Simulation summary

Crystal, Symmetry, measured, Functional, Modulus of elasticity in shear [GPa], Young modulus [GPa], Poisson's ratio (μ), Density [g cm⁻³], Bulk modulus under hydrostatic loading [GPa], Universal anisotropy
tetragonal CrInAsO6, #102, -, r2SCAN+U, 84.7, 225, 0.33, 6.01, 218, 1.9
orthorhombic Sc3Si, #62, -, r2SCAN, 46.1, 115, 0.25, 3.09, 75.2, 0.25
orthorhombic Mo2O5 (molybdenum pentoxide), #59, -, r2SCAN+U+rVV10, 47.9, 127, 0.33, 4.75, 116, 1.3
hexagonal Zr3AlN2, #194, -, r2SCAN, 123, 299, 0.22, 6.11, 177, 0.05
cubic Al5Cu6Mg2, #200, -, r2SCAN, 68.2, 170, 0.25, 5.11, 113, 0.00
tetragonal Al8Ni4Ca, #139, -, r2SCAN, 89.7, 217, 0.21, 4.41, 126, 0.15
monoclinic CrCaF5, #15, -, r2SCAN+U, 35.6, 93.2, 0.31, 3.14, 80.7, 4.9
α-dysprosium(III) sulfide, -, density 6.5 g/cm³ (type A), r2SCAN, 41.6, 108, 0.29, 6.52, 86.6, 0.34
orthorhombic GaScSr2O5, -, -, r2SCAN, 63.4, 162, 0.28, 4.82, 122, 0.09
NiMnS3, R-3, -, r2SCAN, 60.6, 149, 0.23, 4.41, 92.1, 0.13
GaV2O4, I41/amd, -, r2SCAN+U, 71.2, 192, 0.35, 5.32, 206, 0.28
triclinic LiNi(SO4)F (lithium nickel fluorosulfate), #2, -, r2SCAN+U, 34.9, 90.2, 0.29, 3.47, 69.5, 0.93
hexagonal Ga2Ir3Mg3B, #189, -, r2SCAN, 68.8, 179, 0.30, 10.6, 148, 0.29
orthorhombic IrPTe, #61, -, r2SCAN, 101, 250, 0.24, 10.2, 158, 0.25
orthorhombic LaCa3Te4, #65, -, r2SCAN+rVV10, 27.5, 68.7, 0.25, 4.95, 45.9, 1.3
tetragonal Pd5GeBi, #123, -, r2SCAN, 39.0, 107, 0.38, 11.5, 146, 0.50
triclinic V12La11O36, #1, -, r2SCAN+U, 84.2, 218, 0.29, 6.31, 175, 0.08
EuAuIn, Pnma, -, r2SCAN, 20.9, 56.6, 0.35, 10.2, 62.6, 0.83
monoclinic AlAu3Pd, #12, -, r2SCAN, 32.6, 91.0, 0.40, 14.7, 143, 0.74
Sr3LaMn2Ti2O12, P1, -, r2SCAN+U, 95.0, 242, 0.27, 5.65, 176, 0.11
C2H3O7PU, P21/c, -, r2SCAN+rVV10, 22.5, 56.0, 0.24, 4.20, 25.6, 3.1
Y5Te, P4/mmm, -, r2SCAN, 27.6, 69.3, 0.26, 5.09, 46.3, 1.6
PbTi4(PO4)6, R-3, -, r2SCAN, 55.3, 131, 0.18, 3.52, 63.3, 0.69
orthorhombic SnZr5, #65, -, r2SCAN, 40.6, 107, 0.32, 7.00, 97.8, 1.7